Simulation summary

Task: estimate the vdW-DF3-opt2 result for the (010) surface of CdHgS2 [Pmc21] (7.2 Å film) (remark: doubtful: it includes the strain energy of another functional's geometry).
Answer: surface energy σ 0.30 J m⁻²